Q: What does DD-PBE0 on HSE06 geometries give for C on N's site next to a vacancy of N in Si2N2O [Cmc21] (charge +3, spin 1/2, about C1 symmetry, nucleus: Si with 1 O at 1.56 Å, 1 N at 1.64 Å and 1 C at 1.75 Å, 1.75 Å from the atom with the most spin) (remark: the isotropic part lacks core polarization)?
A: The ²⁹Si isotropic hyperfine coupling constant is 57.9 MHz and the axial component b of the ²⁹Si hyperfine tensor (A∥ = a + 2b) is -2.47 MHz.

Task: estimate the PBEsol + Boltzmann transport with a constant mean free path result for vulcanite CuTe [Pmmn] (r2SCAN structure, axes a < b < c) (remark: not checked against measurements; without dispersion, so weakly bound layers or chains may lie too far apart; the lattice has imaginary phonons at 295 K in one or more functionals).
Answer: [ρ(B) − ρ(0)]/ρ(0) (orbital, B ⊥ J, mean of three axes, Bλ = 100 T nm) 1.1 %, [ρ(B) − ρ(0)]/ρ(0) (orbital, B ⊥ J, mean of three axes, Bλ = 1000 T nm) 36 %, orbital contribution to the longitudinal magnetoresistance at Bλ = 100 T nm, averaged over x, y and z 0.88 % and orbital contribution to the longitudinal magnetoresistance at Bλ = 1000 T nm, averaged over x, y and z 18 %

Q: What does HSE06 give for interstitial Ir (Ir_i) in beta-Si3N4 (net spin 1 μB at charge +2 and 2 μB at charge +1)?
A: The (+2/+1) CTL above the VBM is 1.54 eV and the (+2/+1) CTL below the CBM is 4.22 eV.

Q: What does transition-state theory on rev-vdW-DF2//r2SCAN+rVV10 give for the etch step (*O)3SiF + HF(g) + HF(g) → (*O)2SiF2 + *OH + HF(g) (HF breaking the Si-O back bond, with a second HF as the proton's relay) on α-cristobalite SiO2(101) surface with a coverage of 4.9 F/nm² (1.63 nm² cell) (remark: r2SCAN+rVV10 missed its lab check on barriers)?
A: The log10 of the rate constant in s⁻¹ for passage from the adsorbed state through the TS at 25 °C is -2.1, the log10 of the rate constant in s⁻¹ for passage from the adsorbed state through the TS at 250 °C is 3.5 and the log10 of the rate constant in s⁻¹ for passage from the adsorbed state through the TS at 600 °C is 6.3.